Simulation summary

r2SCAN+rVV10 gives octylphosphonic acid adsorbed on methylated amorphous SiO2 (a model of SiOCH), with 2.8 Si-CH3 and 1.4 OH per nm² (2.90 nm² cell) (remark: not checked against measurements; one patch of a glass that a learned potential made; the slab may have a lower form) an energy of molecular adsorption, with negative values meaning bound of -1.48 eV.

rev-vdW-DF2//r2SCAN+rVV10 predicts that H2O adsorbed on a full inhibitor layer of butanethiol (bound by BuSH → C4H9S* + ½ H2; 5.7 per nm²) on Ru(0001) (clean surface) (1.57 nm² surface unit cell) (remark: r2SCAN+rVV10 missed its lab check on layers' densities and losses) has an energy of molecular adsorption, with negative values meaning bound of -0.02 eV.